First-principles data

We ran Boltzmann transport in two models of scattering (r2SCAN's bands fitted to HSE06's, with spin-orbit coupling) on wurtzite HgTe and found that its two-signed thermopower at 300 K is -65 uV/K. When CuSe [F-43m, cubic] is calculated with r²SCAN, the B_0 is 78 GPa.